Calculations on a Bi-for-S substitution in chalcopyrite CuGaS2 [I-42d, No. 122] (site fraction 1/16) with r2SCAN+rVV10 (remark: doubtful: it includes the strain energy of another functional's geometry) yield an energy of substitution of 3.1 eV.
Calculations on Si substituting for As (9-fold site) in CaRh6As4 [P-6m2] (1 in 12) with MS0 (remark: doubtful: it includes the strain energy of another functional's geometry) yield an energy of substitution of -1.0 eV.